Simulation summary

compound	space group	theory	remark	result
Sr4Ru3O10	I4/mmm	r2SCAN meta-GGA	-	unscreened plasma frequency 2.92 eV; RMS Fermi velocity 4.91 ×10⁵ m/s; ρ0 × λ 29.0 ×10⁻¹⁶ Ω m²; smallest intraband plasma frequency 0.43 eV; maximum Drude plasma frequency 3.56 eV; ρλ along the most favorable axis 19.5 ×10⁻¹⁶ Ω m²
PbBi6Te10	R-3m	r2SCAN+rVV10	-	energy separation ΔE to the next valence band 0.01 eV
La₅PtSe₄	I4/mmm	r2SCAN+rVV10	-	interband ε2 at 0.5 eV 56; interband ε2 at 0.75 eV 27; interband ε2 at 1 eV 14; interband ε2 at 1.25 eV 9.0; interband ε2 at 1.5 eV 5.9; interband ε2 at 2 eV 3.0
Ir₄NiY₅	P4/mmm	r2SCAN meta-GGA	-	shear modulus 43.6 GPa; Young's modulus of elasticity 117 GPa; lateral contraction ratio ν 0.34; density ρ 10.7 g/cm³; bulk modulus (K) 125 GPa; universal anisotropy 0.26
MgIr4Zn2Ga	P4/mmm	r2SCAN meta-GGA	-	distance between the nearest iridium and gallium atoms 2.59 Å; distance between the nearest iridium and zinc atoms 2.59 Å; distance between the nearest magnesium and iridium atoms 2.65 Å
Cl₄I₂NpTl₂	C2/m	HSE06 hybrid DFT	-	computed minimum direct band gap 2.49 eV
MgNa₂Se₄Zr	P2/m	r2SCAN meta-GGA	-	mean atomic volume 23.1 Å³/atom
MgMnRu2	P4/mmm	r2SCAN meta-GGA	-	mean atomic volume 14.1 Å³/atom
BaNbS3	P63/mmc	r2SCAN meta-GGA	-	Ba 5p electron count per atom (filled states) 6.0; DOS-weighted average of E − EF over occupied Ba 5p states -14.08 eV; Nb 4d electron count per atom (filled states) 3.9; S 3p electron count per atom (filled states) 4.8; DOS-weighted average of E − EF over occupied S 3p states -3.73 eV
Au₃BaBi	C2/m	r2SCAN+rVV10	-	reflectivity at 450 nm 48 %; reflectivity at 550 nm 52 %; reflectivity at 633 nm 57 %; reflectivity at 650 nm 58 %
BaGaRhZn	R3m	r2SCAN meta-GGA	-	unscreened free-carrier plasma energy ħω_p 4.39 eV; smallest eigenvalue of the unscreened plasma frequency tensor 2.43 eV; energy of the lowest plasmon mode 10.40 eV; plasmonic figure of merit −ε′/ε″ at 633 nm 0.29; fraction of incident sunlight absorbed by an opaque specimen 41 %; daylight transmittance of a 10 nm film 39 %
Ca2Pt4AlGe3	P-4m2	r2SCAN meta-GGA	-	unscreened free-carrier plasma energy ħω_p 4.48 eV; smallest eigenvalue of the unscreened plasma frequency tensor 2.96 eV; energy of the lowest plasmon mode 15.03 eV; plasmonic figure of merit −ε′/ε″ at 633 nm 0.78; fraction of incident sunlight absorbed by an opaque specimen 36 %; daylight transmittance of a 10 nm film 39 %
Cu₄Gd₃Sn₄	Immm	r2SCAN meta-GGA	-	unscreened plasma frequency 2.98 eV; RMS Fermi velocity 5.90 ×10⁵ m/s; ρ0 × λ 34.5 ×10⁻¹⁶ Ω m²; smallest intraband plasma frequency 2.43 eV; maximum Drude plasma frequency 3.54 eV; ρλ along the most favorable axis 25.5 ×10⁻¹⁶ Ω m²
Y₄Zn	C2/m	r2SCAN meta-GGA	-	E_form -0.14 eV atom⁻¹
C₄H₁₀N₁₂O₂	Cc	r2SCAN+SOC	-	spin splitting ΔEVB 0.00 meV; CB spin splitting 0.00 meV
SrCa2Ag4	Immm	r2SCAN meta-GGA	-	absorption cross section per unit volume of a small sphere in water from 400 to 700 nm 39 μm²/μm³; absorption cross section per unit volume of a small sphere in water from 700 to 1350 nm 5.5 μm²/μm³
Pd₃PtS₄	P4₂/m	r2SCAN meta-GGA	-	C11 199 GPa; C12 99.5 GPa; C13 98.0 GPa; C33 207 GPa; C44 31.1 GPa; C66 45.0 GPa
Br₂Cs₂ITl	I4/mmm	r2SCAN+rVV10	-	hole eff. mass (ab plane) 0.39 m0
FeCmO3	Pnma	r2SCAN+U shifted to the HSE06 gap	-	index of refraction for a-polarized light (589 nm) 2.40; nb(589 nm) 2.37; nc(589 nm) 2.39
Ir₃Rh₃Ta₂	Pmmm	r2SCAN meta-GGA	-	mean Bader atomic volume of tantalum 11.6 Å³; mean Bader atomic volume of rhodium 14.6 Å³; mean Bader atomic volume of iridium 16.7 Å³
Ge₆Ir₆La	P6/mmm	r2SCAN meta-GGA	-	reflectivity at 450 nm 49 %; reflectivity at 550 nm 57 %; reflectivity at 633 nm 56 %; reflectivity at 650 nm 56 %
Ba₂LaSe₅Sn	Cmc2₁	r2SCAN+rVV10	-	Fermi-level density of states g(EF) in the presence of SOC 0.06 per eV per atom
InLiSeTe	Cc	r2SCAN+rVV10	-	E_form -0.88 eV atom⁻¹
As₂CoHf₂	P6₃/mmc	r2SCAN meta-GGA	-	interband ε2 at 0.5 eV 24; interband ε2 at 0.75 eV 31; interband ε2 at 1 eV 31; interband ε2 at 1.25 eV 27; interband ε2 at 1.5 eV 28; interband ε2 at 2 eV 25
AlGaZn₂	Pmma	r2SCAN meta-GGA	metallic, and in good metals electrons carry most of the heat	bulk-to-shear modulus ratio 3.21; P-wave velocity VP 4.36 km s⁻¹; transverse sound velocity 2.05 km s⁻¹; mean sound velocity vm 2.30 km s⁻¹; θD 276 K; κ_min 0.76 W/(m K)
CuAu2F8	P-1	r2SCAN+U+rVV10	-	maximum spin moment within an atomic sphere 0.80 Bohr magnetons
Au₄La₃Ni₂	C2/m	r2SCAN meta-GGA	-	Au 5d electron count per atom (filled states) 9.6; DOS-weighted average of E − EF over occupied Au 5d states -4.95 eV
K₂Mg(SO₄)₂·6H₂O	P2₁/c	r2SCAN meta-GGA	-	Vzz at the K nucleus -0.58 ×10²¹ V/m²; K quadrupolar asymmetry parameter ηQ 0.85; magnitude of e²qQ/h at the K site 0.846 MHz; highest K NQR frequency 0.472 MHz; Vzz at the Mg nucleus -1.16 ×10²¹ V/m²; Mg quadrupolar asymmetry parameter ηQ 0.33
RuPtGaAl	Pmmm	r2SCAN meta-GGA	-	shear modulus 101 GPa; Young's modulus of elasticity 264 GPa; lateral contraction ratio ν 0.30; density ρ 11.8 g/cm³; bulk modulus (K) 220 GPa; universal anisotropy 0.19
Al₂CoFe₂IrTi₂	P4̄m2	r2SCAN meta-GGA	-	bulk elastic modulus 218 GPa
La₂SSeTe₄	Amm2	HSE06 hybrid DFT	-	computed Eg (with SOC) 0.00 eV
FeTh2S5	C2/c	r2SCAN shifted to the HSE06 gap	-	nb(589 nm) 2.78; index of refraction at 589 nm along a principal axis tilted 34° from a 2.82; refractive index at 589 nm at 41° to the c axis 2.89